Calculated properties

triclinic Li6Sn2O7 (P-1, No. 2) was studied in r2SCAN, where its nearest-neighbour bond length d(Li–O) equals 1.92 Å and its nearest-neighbour bond length d(Sn–O) equals 2.00 Å.

Within r2SCAN, orthorhombic Rb2PbSnO4 (Pmn2_1, No. 31) is found to have a nearest-neighbour bond length d(Sn–O) of 1.95 Å, a nearest-neighbour bond length d(Pb–O) of 2.16 Å and a nearest-neighbour bond length d(Rb–O) of 2.79 Å.

Within r2SCAN, tetragonal Ir3Si (I4/mcm, No. 140) is found to have a nearest-neighbour bond length d(Ir–Si) of 2.42 Å.

Within r2SCAN, tetragonal SrLa4Mg5 (P4/mmm, No. 123) is found to have a nearest-neighbour bond length d(La–Mg) of 3.44 Å and a nearest-neighbour bond length d(Sr–Mg) of 3.62 Å.

monoclinic SrTeBr6 (C2/m, No. 12) was studied in r2SCAN+rVV10, where its nearest-neighbour bond length d(Te–Br) equals 2.69 Å and its nearest-neighbour bond length d(Sr–Br) equals 3.03 Å.

Within r2SCAN+U, trigonal HgNiOsO6 (P312, No. 149) is found to have a nearest-neighbour bond length d(Os–O) of 1.86 Å, a nearest-neighbour bond length d(Ni–O) of 2.01 Å and a nearest-neighbour bond length d(Hg–O) of 2.34 Å.

triclinic Cu3MgV4O14 (P1, No. 1) was studied in r2SCAN+U, where its nearest-neighbour bond length d(V–O) equals 1.64 Å, its nearest-neighbour bond length d(Cu–O) equals 1.92 Å and its nearest-neighbour bond length d(Mg–O) equals 1.99 Å.

Within r2SCAN+rVV10, Cs4Ag2SbP (Amm2) is found to have a nearest-neighbour bond length d(Ag–P) of 2.43 Å, a nearest-neighbour bond length d(Ag–Sb) of 2.69 Å, a nearest-neighbour bond length d(Cs–P) of 3.68 Å and a nearest-neighbour bond length d(Cs–Ag) of 3.70 Å.

Rh4Ir (I4/m) was studied in r2SCAN, where its shortest Rh–Rh distance equals 2.68 Å and its nearest-neighbour bond length d(Rh–Ir) equals 2.69 Å.

hexagonal NbRuB (P-62m, No. 189) was studied in r2SCAN, where its nearest-neighbour bond length d(Ru–B) equals 2.23 Å and its nearest-neighbour bond length d(Nb–B) equals 2.49 Å.

rhombohedral MnTi(PO4)2 (R3, No. 146) was studied in r2SCAN+U, where its nearest-neighbour bond length d(P–O) equals 1.49 Å, its nearest-neighbour bond length d(Ti–O) equals 1.86 Å and its nearest-neighbour bond length d(Mn–O) equals 2.04 Å.

Within r2SCAN, SrLa2Sc2O7 (I4/mmm) is found to have a nearest-neighbour bond length d(Sc–O) of 2.03 Å, a nearest-neighbour bond length d(La–O) of 2.28 Å and a nearest-neighbour bond length d(Sr–O) of 2.87 Å.

Within r2SCAN, orthorhombic Y2ZrO5 (Pnma, No. 62) is found to have a nearest-neighbour bond length d(Zr–O) of 2.09 Å and a nearest-neighbour bond length d(Y–O) of 2.31 Å.

Within r2SCAN, cubic Hf4Sb3 (I-43d, No. 220) is found to have a nearest-neighbour bond length d(Hf–Sb) of 2.93 Å.

tetragonal ZrPd5As (P4/mmm, No. 123) was studied in r2SCAN, where its nearest-neighbour bond length d(Pd–As) equals 2.53 Å, its shortest Pd–Pd distance equals 2.83 Å and its nearest-neighbour bond length d(Zr–Pd) equals 2.83 Å.

orthorhombic YRh5P2 (Immm, No. 71) was studied in r2SCAN, where its nearest-neighbour bond length d(Rh–P) equals 2.24 Å and its nearest-neighbour bond length d(Y–P) equals 3.09 Å.

rhombohedral Cd2Pt3O8 (R-3m, No. 166) was studied in r2SCAN, where its nearest-neighbour bond length d(Pt–O) equals 2.02 Å and its nearest-neighbour bond length d(Cd–O) equals 2.25 Å.

Within r2SCAN+U, trigonal Cs3BaNi2F9 (P-3m1, No. 164) is found to have a nearest-neighbour bond length d(Ni–F) of 2.00 Å, a nearest-neighbour bond length d(Ba–F) of 2.54 Å and a nearest-neighbour bond length d(Cs–F) of 3.04 Å.

tetragonal Tl5Te2At (I4/mcm, No. 140) was studied in r2SCAN+rVV10, where its nearest-neighbour bond length d(Tl–Te) equals 3.22 Å and its nearest-neighbour bond length d(Tl–At) equals 3.40 Å.

K2NaTlCl6 (P21/c) was studied in r2SCAN+rVV10, where its nearest-neighbour bond length d(Tl–Cl) equals 2.59 Å, its nearest-neighbour bond length d(Na–Cl) equals 2.72 Å and its nearest-neighbour bond length d(K–Cl) equals 3.11 Å.

Within r2SCAN, HfNbMn2 (P4/mmm) is found to have a nearest-neighbour bond length d(Hf–Mn) of 2.86 Å and a nearest-neighbour bond length d(Nb–Mn) of 2.86 Å.

monoclinic C4H3Cl2NS (P2_1/c, No. 14) was studied in r2SCAN+rVV10, where its nearest-neighbour bond length d(C–H) equals 1.08 Å, its nearest-neighbour bond length d(C–N) equals 1.30 Å, its shortest C–C distance equals 1.37 Å, its nearest-neighbour bond length d(C–Cl) equals 1.71 Å and its nearest-neighbour bond length d(C–S) equals 1.72 Å.

Within r2SCAN, orthorhombic lanthanum indate (LaInO3) (Imma, No. 74) is found to have a nearest-neighbour bond length d(In–O) of 2.14 Å and a nearest-neighbour bond length d(La–O) of 2.34 Å.

trigonal Cs3Sb2Br6Cl3 (P-3m1, No. 164) was studied in r2SCAN+rVV10, where its nearest-neighbour bond length d(Sb–Br) equals 2.66 Å, its nearest-neighbour bond length d(Sb–Cl) equals 2.80 Å and its nearest-neighbour bond length d(Cs–Cl) equals 3.78 Å.